Mn4Nb2O9 in P-3c1, at a temperature of 300 K by r2SCAN+U → wavenumber below which vibrational modes carry 50% of the heat current 64 cm⁻¹, wavenumber below which vibrational modes carry 90% of the heat current 159 cm⁻¹
La6ZnGe2S14 in P3, electrons by r2SCAN with spin–orbit coupling → S at carrier concentration 1e+18 cm⁻³ and T = 900 K -696 μV/K, S at carrier concentration 1e+19 cm⁻³ and T = 900 K -498 μV/K, S at carrier concentration 1e+20 cm⁻³ and T = 900 K -301 μV/K, S at carrier concentration 1e+21 cm⁻³ and T = 900 K -114 μV/K
BiPtSe in P2_13 by PBEsol with spin–orbit coupling → EPC constant λ 0.52, percentage of the electron-phonon coupling constant λ from the three lowest branches 15 %, superconducting T_c 0.93 K, T_c^aniso 1.0 K, McMillan superconducting critical temperature 1.1 K, Allen–Dynes T_c 1.1 K; vs experimental value: BiPtSe (C2, Pa-3): superconducting temperature 1.45 K
BiBO3 in Pna21 by DFT (r2SCAN) → switching energy barrier ΔE (upper limit) 1524 meV atom⁻¹, upper bound on the ideal switching field 1339 MV/cm, E_nonpolar − E_polar 322 meV atom⁻¹
huntite-type yttrium aluminum borate, at a temperature of 600 K by DFT (r2SCAN) → median free path ℓ of the phonons that carry heat 6.7 nm, v_median of heat-carrying phonons 3.5 km/s, τ_median of heat-conducting phonons 1.9 ps
orthorhombic CaO3V by r2SCAN+U → rms displacement of Ca along the a axis at 298 K 0.086 angstrom, rms vibrational amplitude of Ca in the b direction at 298 K 0.083 angstrom, rms displacement of Ca along c at 298 K 0.086 angstrom, rms displacement of V along the a axis at 298 K 0.058 angstrom, rms vibrational amplitude of V in the b direction at 298 K 0.061 angstrom, rms displacement of V along c at 298 K 0.061 angstrom
FeGaMgO4 in Imma by r2SCAN+U (remark: without LO-TO splitting) → top zone-centre optical mode 679 cm⁻¹
ordered Hf0.5Zr0.5O2 in Cmmm by DFT (r2SCAN) → thermal expansion coefficient along the a axis at room temperature 1.8 10⁻⁶/K, linear thermal expansion coefficient α_b at room temperature 2.3 10⁻⁶/K, c-axis CTE at room temperature 5.5 10⁻⁶/K
hexagonal barium monoaluminate in P6_3, at a temperature of 300 K by DFT (r2SCAN) → median free path ℓ of the phonons that carry heat 0.97 nm, v_median of heat-carrying phonons 1.8 km/s, τ_median of heat-conducting phonons 0.57 ps
B2 RuTi in Pm-3m, hole carriers by r2SCAN with spin–orbit coupling (remark: The undoped crystal's own electrons and holes change the coefficient by 10 μV/K or more up to 10²¹ per cm³ at 300 K, up to 10²¹ at 600 K and up to 10²¹ at 900 K, and the second set's often at heavier doping and lower temperature too. Those values hang on the overlap, and on giving electrons and holes the same relaxation time. HSE06 gives these bands no gap) → S at carrier concentration 1e+18 cm⁻³ and T = 600 K 7 μV/K, S at carrier concentration 1e+19 cm⁻³ and T = 600 K 7 μV/K, S at carrier concentration 1e+20 cm⁻³ and T = 600 K 7 μV/K, S at carrier concentration 1e+21 cm⁻³ and T = 600 K 7 μV/K
rhodium tribromide in C2/m by r2SCAN+rVV10 and r2SCAN → average ħω_LO 21 meV
wurtz-stannite CdCu2S4Si by DFT (r2SCAN) → electronic contribution to the dielectric constant 6.74, ε_0 − ε_∞ 2.48, refractive index (RI) 2.60, birefringence δ 0.069, electronic zero-frequency reflectivity R(0) 0.197, clamped-ion polarisability 24.0 Å³ per formula unit